First-principles data

DFT (r2SCAN) gives CaPt₄Ga₂ [I4/mmm] a G-modulus of 26 GPa and a Young's modulus E of 73 GPa.
r2SCAN+rVV10 predicts that CuHgGaTe₃ [Cm] (temperature: 300) (remark: without scattering by electrons) has a κL along the highest-κ direction at 300 K (r2SCAN, BTE) of 2.72 W m-1 K-1, an isotropic average of the lattice thermal conductivity tensor at 300 K without isotopic disorder (phonon Boltzmann equation, r2SCAN meta-GGA) of 2.20 W m-1 K-1, a κL along a at 300 K (BTE, r2SCAN) of 2.00 W m-1 K-1, a component of the lattice thermal conductivity tensor along b at 300 K (DFT-r2SCAN, BTE) of 2.72 W m-1 K-1 and a phonon thermal conductivity along the c axis at 300 K from r2SCAN Boltzmann transport calculations of 1.84 W m-1 K-1.
r2SCANh predicts that Ca₇NiMo₈O₃₂ [P1] has a calculated bandgap energy of 4.05 eV.
DFT (r2SCAN) predicts that Cu₆ZnSi [P-6m2] has a heat of formation of -0.07 eV/atom.